According to r2SCAN with HSE06 band edges, a tungsten-for-barium substitution in rhombohedral barium titanium oxide (with the pure elements as reservoirs) (remark: not checked against measurements) has a defect formation energy at mid-gap of 3.03 eV and a most stable charge state with the Fermi level at midgap of 4 e.